Calculated properties

When scheelite-type BaWO4 [I41/a] (-1% biaxial strain in the (100) plane) is calculated with HSE06, the calculated smallest direct gap is 6.351 eV, the energy relative to the unstrained cell is 1.050 meV/atom and the mean in-plane stress, positive in tension is -0.797 GPa.

We ran r2SCAN-L on In3Se4 [R-3m] and found that its density of states within about 0.2 eV of the Fermi level is 0.164 states/eV per atom.

We ran r2SCAN on Ru5NiAl6 [Cmmm] and found that its density is 7.707 g/cm³, its mean distance to the nearest neighbour is 2.553 Å, its lattice constant a is 4.180 Å, its lattice constant b is 12.54 Å, its lattice constant c is 5.970 Å and its mean distance from the Ni site to its 8 nearest neighbours is 2.573 Å.

We ran r2SCAN+D3(BJ) on C10H12P2O4 [P-1] and found that its lattice constant a is 5.491 Å, its lattice constant b is 6.265 Å, its lattice constant c is 8.854 Å, its density is 1.463 g/cm³, its mean distance to the nearest neighbour is 1.214 Å and its shortest distance from P to its first shell of neighbours is 1.411 Å.

We ran r2SCAN on the zirconium titanium tin selenide ZrTiSn2Se2 [P4mm] (at 3 GPa) and found that its volume is 20.6 Å³ per atom.

We ran PET-OMat-S+D3(BJ) (machine-learned potential) on TiPdPb [F-43m] and found that its formation energy is -0.27 eV per atom.

When the lithium calcium silver arsenide Li2CaAg2As2 [R-3m] (+0.75% uniaxial deformation along [0001]) is calculated with PET-MAD-S 1.6 (machine-learned potential), the volume is 18.9 Å³ per atom.

We ran r2SCAN on Ir4Al5Ge [Cmmm] and found that its formation energy is -0.64 eV per atom.